## Ge dangling bond (backed by two Si and one Ge) with added H near the interface of SiO2 on relaxed Si0.5Ge0.5(001), in the Si$_{0.5}$Ge$_{0.5}$, 1.4 Å away from interface 1
r2SCAN results
remark: one site in one model; shallow levels aren't counted; a lower structure may be missing
charge state with the lowest formation energy at every Fermi level in the Si$_{0.5}$Ge$_{0.5}$ gap: 0.00 e